H2_ads on ruthenium (0001) was studied in RPBE//rev-vdW-DF2 (remark: the same calculation in rev-vdW-DF2 missed its lab check on binding energies), where its harmonic free energy of adsorption at 10 Pa and 200 °C equals 0.64 eV, its harmonic free energy of adsorption at 10 Pa and 300 °C equals 0.83 eV and its harmonic free energy of adsorption at 10 Pa and 400 °C equals 1.02 eV.
Within r2SCAN+rVV10//rev-vdW-DF2, CH3CCH_ads on molybdenum (321) (remark: the same calculation in rev-vdW-DF2 missed its lab check on binding energies) is found to have a harmonic free energy of adsorption at 10 Pa and 200 °C of -2.77 eV, a harmonic free energy of adsorption at 10 Pa and 300 °C of -2.50 eV and a harmonic free energy of adsorption at 10 Pa and 400 °C of -2.24 eV.